DFT results

Ge7SSe2Te4 (Cm, monoclinic), substitutional As on the Te site (site 2 of 4), on 1 of 12 sublattice sites
functional: DFT (r2SCAN)
remark: doubtful
substitution energy: 0.56 eV

Pd3In (P63/mmc), neutral In-on-Pd antisite, 24-atom cell, Pd-rich
functional: rVV10
remark: doubtful: it includes the strain energy of another functional's geometry
ΔE_f: 1.09 eV

Al6P3AsSb2 (P3m1, trigonal), neutral Sb-on-As antisite defect, 48-atom supercell, elemental reference states
functional: DFT-PBEsol
ΔE_f: 0.87 eV

Rh6ScP4 (P-6, hexagonal), substitutional Ag on the Rh site (11-fold site), on 1 of 18 sublattice sites
functional: DFT-PBEsol
DOS near E_F (about ±0.4 eV): 0.451 states/eV per atom

(11-20) Zn3MgS3Se surface (P3m1, trigonal), film thickness 3.9 Å
functional: hybrid DFT (HSE06)
IP: 6.92 eV

(010) NbAlSc2O7 surface (Cm, monoclinic), film thickness 13.3 Å
functional: r²SCAN+rVV10
E_surf: 1.47 J m⁻²

InSr2As2 (Cmc21, orthorhombic)
functional: MVS
remark: doubtful
DOS near E_F (about ±0.2 eV): 0.302 states/eV per atom

MgSc5Ir4 (P4/mmm)
functional: PET-MAD-S 1.6 (machine-learned potential)
bulk modulus B: 87 GPa